First-principles data

MgIn2Se4 (R-3m, No. 166) was studied in r2SCAN+rVV10, where its highest directional κ_L at 300 K (r2SCAN+vdW) equals 8.9 W/(m·K).
Within r2SCAN+D4, GaSiAsSe (P-6m2, No. 187) (temperature: 300) is found to have a highest directional κ_L at 300 K (r2SCAN+vdW) of 53.7 W/(m·K), a direction-averaged phonon thermal conductivity of the isotopically pure crystal at 300 K from the Boltzmann transport equation with r2SCAN of 37.75 W/(m·K), a relative weight of four-phonon processes in the scattering of heat-conducting phonons at 300 K (r2SCAN Boltzmann transport) of 12.8 %, a Λ at κ_cum/κ_L = 0.5 (r2SCAN phonon BTE, 300 K) of 160.1 nm, a lattice thermal conductivity κ_a at 300 K from r2SCAN BTE calculations of 53.74 W/(m·K) and a r2SCAN lattice thermal conductivity κ_L in the b direction at 300 K from the phonon Boltzmann equation of 53.74 W/(m·K).
Within r2SCAN+rVV10, W2SiS6 (P-3m1, No. 164) (temperature: 300) is found to have a highest directional κ_L at 300 K (r2SCAN+vdW) of 126.8 W/(m·K), a direction-averaged phonon thermal conductivity of the isotopically pure crystal at 300 K from the Boltzmann transport equation with r2SCAN of 107.53 W/(m·K), a relative weight of four-phonon processes in the scattering of heat-conducting phonons at 300 K (r2SCAN Boltzmann transport) of 4.9 %, a Λ at κ_cum/κ_L = 0.5 (r2SCAN phonon BTE, 300 K) of 280.2 nm, a lattice thermal conductivity κ_a at 300 K from r2SCAN BTE calculations of 126.83 W/(m·K) and a r2SCAN lattice thermal conductivity κ_L in the b direction at 300 K from the phonon Boltzmann equation of 126.83 W/(m·K).
monoclinic As2Se3 (P2_1/c, No. 14) was studied in r2SCAN+rVV10, where its highest directional κ_L at 300 K (r2SCAN+vdW) equals 3.3 W/(m·K).
NiW2Se4Cl2 (P-3m1, No. 164) (temperature: 300) was studied in r2SCAN+rVV10 (remark: without scattering by spins), where its highest directional κ_L at 300 K (r2SCAN+vdW) equals 41.6 W/(m·K), its direction-averaged phonon thermal conductivity of the isotopically pure crystal at 300 K from the Boltzmann transport equation with r2SCAN equals 29.81 W/(m·K), its lattice thermal conductivity κ_a at 300 K from r2SCAN BTE calculations equals 41.57 W/(m·K), its r2SCAN lattice thermal conductivity κ_L in the b direction at 300 K from the phonon Boltzmann equation equals 41.57 W/(m·K) and its c-axis phonon thermal conductivity κ_ph at T = 300 K (Boltzmann transport equation, r²SCAN meta-GGA) equals 0.70 W/(m·K).
BeBr2 (P4_2/nmc, No. 137) (temperature: 300) was studied in r2SCAN+rVV10, where its highest directional κ_L at 300 K (r2SCAN+vdW) equals 16.8 W/(m·K), its direction-averaged phonon thermal conductivity of the isotopically pure crystal at 300 K from the Boltzmann transport equation with r2SCAN equals 11.73 W/(m·K), its relative weight of four-phonon processes in the scattering of heat-conducting phonons at 300 K (r2SCAN Boltzmann transport) equals 11.0 %, its Λ at κ_cum/κ_L = 0.5 (r2SCAN phonon BTE, 300 K) equals 23.9 nm, its lattice thermal conductivity κ_a at 300 K from r2SCAN BTE calculations equals 16.84 W/(m·K) and its r2SCAN lattice thermal conductivity κ_L in the b direction at 300 K from the phonon Boltzmann equation equals 16.84 W/(m·K).
Within r2SCAN+rVV10, alpha-MgCl2 (temperature: 300) is found to have a highest directional κ_L at 300 K (r2SCAN+vdW) of 10.6 W/(m·K), a direction-averaged phonon thermal conductivity of the isotopically pure crystal at 300 K from the Boltzmann transport equation with r2SCAN of 7.69 W/(m·K), a relative weight of four-phonon processes in the scattering of heat-conducting phonons at 300 K (r2SCAN Boltzmann transport) of 8.0 %, a Λ at κ_cum/κ_L = 0.5 (r2SCAN phonon BTE, 300 K) of 16.0 nm, a lattice thermal conductivity κ_a at 300 K from r2SCAN BTE calculations of 10.58 W/(m·K) and a r2SCAN lattice thermal conductivity κ_L in the b direction at 300 K from the phonon Boltzmann equation of 10.58 W/(m·K).